DFT results

BaSi$_4$O$_9$ (space group Ama2), carriers: electrons | HSE06 with spin-orbit coupling where it matters, at 300 K | conduction-band DOS effective mass from HSE06: 0.50 m₀
HgW$_2$Se$_2$S$_2$ (space group P$\bar{3}$m1), carriers: both | HSE06 with spin-orbit coupling where it matters, at 300 K | conduction-band DOS effective mass from HSE06: 1.07 m₀ | m*$_{DOS}$,h (HSE06): 1.05 m₀
BeSiN$_2$ (beryllium silicon nitride) (space group Pmc2$_1$) | HSE06 with spin-orbit coupling where it matters, at 300 K | conduction-band DOS effective mass from HSE06: 0.74 m₀
Mg3Be8Al6GeSiN16 (space group P3m1) | HSE06 with spin-orbit coupling where it matters, at 300 K | conduction-band DOS effective mass from HSE06: 0.68 m₀
ordered Zn$_2$Be$_3$Ge$_{1.5}$Si$_{3.5}$N$_{10}$ (space group P2$_1$) | HSE | conduction-band DOS effective mass from HSE06: 0.63 m₀ | electron complexity factor (HSE06): 1 | m$_e$* (HSE06, lightest direction): 0.40 m₀ | m$_e$* (HSE06, heaviest direction): 20.62 m₀ | minimum same-k energy spacing from the lowest conduction band to the next near the conduction band minimum in HSE06: 0.40 eV | assured Fermi surface complexity factor for electrons from HSE06: 1
ZnRe2N4 (space group P63/mmc), carriers: electrons | HSE06 with spin-orbit coupling where it matters, at 300 K | conduction-band DOS effective mass from HSE06: 1.73 m₀
grossite CA2 | HSE06 with spin-orbit coupling where it matters, at 300 K | conduction-band DOS effective mass from HSE06: 0.43 m₀
Sr$_{15}$SnW$_8$O$_{40}$ (strontium tin tungsten oxide) (space group P1), carriers: both | HSE06 with spin-orbit coupling where it matters, at 300 K | conduction-band DOS effective mass from HSE06: 4.74 m₀ | m*$_{DOS}$,h (HSE06): 10.31 m₀